Calculated properties

gallium zinc oxide (amorphous, 5 Ga per 1 Zn), Ga atom (bonded to 5 O; to 4 O without the defect; 3.84 Å from the defect) at an O vacancy holding one H (charge -1; as H on metal; the missing O was bonded to 2 Ga and 1 Zn; nearest metals Ga at 1.6 Å, Ga at 1.6 Å, Zn at 2.3 Å, Ga at 2.9 Å and Ga at 3.1 Å) by LAK on r²SCAN geometries (remark: such values missed their lab check; a learned potential made the glass; metals trap two of the electrons) => ⁷¹Ga quadrupole coupling C_Q (eQV_zz/h) 11.1 MHz